Computed values

Q: What does r2SCAN with independent particles and G0W0's gap, where absorption reaches 1 per μm give for K2MgCdBr6 (space group Pmn21) (gap: G0W0, wavelength: 589, thickness: 500) (remark: by direct transitions alone, 0.07 eV above the indirect gap)?
A: The photon energy at which the absorption coefficient reaches 1 μm⁻¹ is 5.75 eV.